First-principles data

MnInCl2F (P4/mmm)
functional: r²SCAN+U
avg. Bader charge (Mn): 1.55 e
avg. Bader charge (In): 0.83 e
avg. Bader charge (Cl): -0.78 e
avg. Bader charge (F): -0.83 e

Ni2AuAl (Pmmn)
functional: r²SCAN
avg. Bader charge (Ni): -0.33 e
avg. Bader charge (Au): -1.24 e
avg. Bader charge (Al): 1.91 e

C6H4N4O3Zn (P21/c)
functional: r²SCAN+rVV10
avg. Bader charge (Zn): 1.37 e
avg. Bader charge (C): 0.45 e
avg. Bader charge (O): -1.08 e
avg. Bader charge (N): -0.36 e
avg. Bader charge (H): 0.15 e

Co7Ni5 (Pmm2)
functional: r²SCAN
avg. Bader charge (Co): 0.07 e
avg. Bader charge (Ni): -0.10 e

SrLaPd4 (F-43m)
functional: r²SCAN
avg. Bader charge (Sr): 1.28 e
avg. Bader charge (La): 1.44 e
avg. Bader charge (Pd): -0.68 e

Rb3Ga2F9 (P63/mmc)
functional: r²SCAN
avg. Bader charge (Rb): 0.92 e
avg. Bader charge (Ga): 2.15 e
avg. Bader charge (F): -0.79 e

Zr2GaSb3 (P-4m2)
functional: r²SCAN
avg. Bader charge (Zr): 1.44 e
avg. Bader charge (Ga): -0.33 e
avg. Bader charge (Sb): -0.85 e

Ti3CoPt2 (P4/mmm)
functional: r²SCAN
avg. Bader charge (Ti): 1.38 e
avg. Bader charge (Co): -1.27 e
avg. Bader charge (Pt): -1.44 e

Zr2TiPd4As4 (Pm)
functional: r²SCAN
avg. Bader charge (Zr): 1.69 e
avg. Bader charge (Ti): 1.46 e
avg. Bader charge (Pd): -0.45 e
avg. Bader charge (As): -0.76 e

MgMn2V4O12 (C2)
functional: r²SCAN+U
avg. Bader charge (Mg): 1.77 e
avg. Bader charge (Mn): 1.63 e
avg. Bader charge (V): 2.21 e
avg. Bader charge (O): -1.15 e

Rb4KNp3O12 (I4/mmm)
functional: r²SCAN+U
avg. Bader charge (Rb): 0.87 e
avg. Bader charge (K): 0.86 e
avg. Bader charge (Np): 2.86 e
avg. Bader charge (O): -1.08 e

Zr6PtSe2 (P-62m)
functional: r²SCAN
avg. Bader charge (Zr): 0.97 e
avg. Bader charge (Pt): -2.53 e
avg. Bader charge (Se): -1.65 e

IrHCl4 (C2/c)
functional: r²SCAN+rVV10
avg. Bader charge (Ir): 1.04 e
avg. Bader charge (H): 0.42 e
avg. Bader charge (Cl): -0.36 e

PtAg2Au6 (C2/m)
functional: r²SCAN
avg. Bader charge (Pt): -0.12 e
avg. Bader charge (Ag): 0.25 e
avg. Bader charge (Au): -0.06 e

Rb2LiYF6 (Fm-3m)
functional: r²SCAN
avg. Bader charge (Rb): 0.90 e
avg. Bader charge (Li): 0.93 e
avg. Bader charge (Y): 2.34 e
avg. Bader charge (F): -0.84 e

BaCu2AlS4 (I222)
functional: r²SCAN
avg. Bader charge (Ba): 1.52 e
avg. Bader charge (Cu): 0.55 e
avg. Bader charge (Al): 2.35 e
avg. Bader charge (S): -1.24 e

La2Ag4InSn3 (P-4m2)
functional: r²SCAN
avg. Bader charge (La): 1.55 e
avg. Bader charge (Ag): -0.57 e
avg. Bader charge (In): 0.08 e
avg. Bader charge (Sn): -0.29 e

LaZn5 (P6/mmm)
functional: r²SCAN
avg. Bader charge (La): 1.39 e
avg. Bader charge (Zn): -0.28 e

Pd4InBi (C2/m)
functional: r²SCAN
avg. Bader charge (Pd): -0.32 e
avg. Bader charge (In): 0.77 e
avg. Bader charge (Bi): 0.50 e

4H-Cu (P63/mmc)
functional: r²SCAN
avg. Bader charge (Cu): 0.00 e

Zr4Cu3As8 (P-4m2)
functional: r²SCAN
avg. Bader charge (Zr): 1.70 e
avg. Bader charge (Cu): 0.10 e
avg. Bader charge (As): -0.88 e

rutile TiO2 (P42/mnm)
functional: r²SCAN
avg. Bader charge (Ti): 2.38 e
avg. Bader charge (O): -1.19 e

Ti2AlO (P63/mmc)
functional: r²SCAN
avg. Bader charge (Ti): 1.11 e
avg. Bader charge (Al): -0.76 e
avg. Bader charge (O): -1.45 e

Ba2CaGa2P4 (C2/m)
functional: r²SCAN+rVV10
avg. Bader charge (Ba): 1.35 e
avg. Bader charge (Ca): 1.43 e
avg. Bader charge (Ga): 0.77 e
avg. Bader charge (P): -1.41 e